Simulation summary

TiSSe (P63mc, No. 186), 2D sheet, 2 layers thick by LDA → near-Fermi-level density of states (DOS, window half-width ≈ 0.2 eV) 0.276 states/eV per atom